Calculated properties

[DFT-PBE] ordered In₀.₅Al₀.₅Sb [R3m], 2 GPa: (V − V_0)/V_0 = -4.168 %
[DFT-r2SCAN] ordered GeSe₀.₄Te₀.₆ [R-3m], 0.5 GPa: (V − V_0)/V_0 = -0.844 %